Calculated properties

We ran derived from r2SCAN and from the RPA on formation and cohesion (on PBEsol's orbitals) on alpha-sodium azide and found that its excess of the RPA's formation energy over the functional's is 0.17 eV per atom.

We ran derived from r2SCAN and from the RPA on formation and cohesion (on PBEsol's orbitals) on wurtzite aluminum nitride [P63mc] and found that its excess of the RPA's formation energy over the functional's is 0.08 eV per atom.

We ran derived from r2SCAN and from the RPA on formation and cohesion (on PBEsol's orbitals) on WC-type vanadium nitride and found that its excess of the RPA's formation energy over the functional's is 0.20 eV per atom.